{"formula": "TiNbAl", "sg": "P6_3/mmc", "case": "+3.6% shear strain between [11-20] and [1-100]", "xc": "r2SCAN+SOC", "electronic density of states near the Fermi level (within about 0.2 eV) [states/eV per atom]": 0.430, "strain-induced change in total energy [meV per atom]": 5.763, "shearing stress (τ) [GPa]": 3.075}
{"formula": "YBiO2I2", "sg": "P4mm", "case": "+3% biaxial strain in the (001) plane", "xc": "GW (G0W0 from r2SCAN)", "calculated Eg [eV]": 2.98}
{"formula": "Cu2CdSiS2Te2", "sg": "C2", "case": "+1% uniaxial strain along [001]", "xc": "DFT-HSE06", "lattice parameter along the a axis [Å]": 12.34, "unit-cell parameter b [Å]": 5.803, "c lattice constant [Å]": 5.867, "D_calc [g/cc]": 5.165, "mean nearest-neighbor separation [Å]": 2.349, "d_min(Si–first shell) [Å]": 2.164}
{"formula": "Ca2Rh2Hg", "sg": "Immm", "xc": "BLYP", "electronic density of states near the Fermi level (within about 0.2 eV) [states/eV per atom]": 0.666}
{"formula": "Ca2Cu3", "sg": "Immm", "xc": "DFT-r2SCAN", "calculated Eg [eV]": 0.00}
{"formula": "CdSnS2", "sg": "P4/mmm", "xc": "LDA (VWN)", "calculated Eg [eV]": 0.00}
{"formula": "Li2YLuS4", "sg": "I-4m2", "xc": "DFT-HSE06", "calculated Eg [eV]": 2.95}
{"formula": "CsRbThGeS4", "sg": "P2/m", "xc": "DFT-PBEsol", "electron band mass [m_e]": 0.69}
{"formula": "MgYAuGa", "sg": "F-43m", "case": "+1% uniaxial strain along [110]", "xc": "DFT-PBEsol", "remark": "without LO-TO splitting", "ω_max(Γ) [1/cm]": 217}
{"formula": "silver tetracyanoborate", "sg": "P-43m", "case": "-2% uniaxial strain along [001]", "xc": "DFT-PBEsol", "static dielectric constant κ": 3.0}
{"formula": "Mg4SiGe", "sg": "R-3m", "xc": "PET-OMAD-S (machine-learned potential)", "elastic stiffness c44 [GPa]": 38.64, "isotropic Poisson ratio (VRH)": 0.196, "longitudinal sound speed in the polycrystalline material [km s⁻¹]": 6.289, "shear sound speed (polycrystalline) [km s⁻¹]": 3.867, "Debye temperature from elastic constants [K]": 458.8}
{"formula": "In4As3Sb", "sg": "P3m1", "xc": "SG4", "ΔEf [eV/atom]": -0.08}
{"formula": "Ca4AsSeSCl", "sg": "I-4m2", "case": "-0.5% uniaxial strain along [100]", "xc": "B3LYP", "calculated Eg [eV]": 2.65}
{"formula": "WRu5", "sg": "P-62m", "xc": "optB88-vdW", "electronic density of states near the Fermi level (within about 0.2 eV) [states/eV per atom]": 0.811}
{"formula": "TaZr2CN2", "sg": "I4mm", "xc": "DFT-PBEsol", "elastic stiffness c33 [GPa]": 615.8, "elastic stiffness c44 [GPa]": 135.5, "direction-averaged ωp [eV]": 6.798, "basal-plane Drude plasma energy ħω_p [eV]": 7.793, "Drude ħω_p (c-axis component) [eV]": 4.144, "mean ρ0 × λ over crystal directions [10⁻¹⁶ Ω m²]": 9.282}
{"formula": "MgCd3Zn2O6", "sg": "P3m1", "xc": "DFT-PBEsol", "remark": "without LO-TO splitting", "ω_max(Γ) [1/cm]": 584}
{"formula": "ZrNbAlC", "sg": "P-3m1", "xc": "DFT-r2SCAN", "basal-plane ρe-ph at 300 K [μΩ·cm]": 33.17, "c-axis ρe-ph at 300 K [μΩ·cm]": 59.01, "e-ph coupling constant": 0.352, "electron mean free path λ (300 K) [nm]": 7.311}
{"formula": "MgZnO2", "sg": "P4/nmm", "case": "at 4.5 GPa", "xc": "PBEsol+U", "atomic volume [Å³ per atom]": 9.3}
{"formula": "Rb2CaMgSb2", "sg": "P-4m2", "xc": "DFT (LDA)", "remark": "without LO-TO splitting", "ω_max(Γ) [1/cm]": 229}
{"formula": "cesium nitrate", "sg": "Pmmn", "case": "-1% biaxial strain in the (100) plane", "xc": "DFT-PBEsol", "static dielectric constant κ": 6.8, "observed": "unstrained CsNO3 (phase not stated): static permittivity = 8.3 (single crystal, along c, 298 K, at 500 kHz)"}
{"formula": "YTaN2O", "sg": "Pmc2_1", "xc": "DFT-PBEsol", "ΔEf [eV/atom]": -2.04}
{"formula": "SiSn", "sg": "P6_3mc", "xc": "PBE0@PBE", "calculated Eg [eV]": 1.36}
{"formula": "GeZr2S3Se3", "sg": "P3m1", "case": "+1.5% biaxial strain in the (10-10) plane", "xc": "vdW-DF2", "remark": "without LO-TO splitting", "ω_max(Γ) [1/cm]": 296}
{"formula": "Ca2CuB", "sg": "R3m", "xc": "DFT-r2SCAN", "D_calc [g/cc]": 2.772, "mean nearest-neighbor separation [Å]": 2.525, "lattice parameter along the a axis [Å]": 3.810, "c lattice constant [Å]": 22.08, "mean bond length between the Cu site and its 3 nearest neighbours [Å]": 2.200}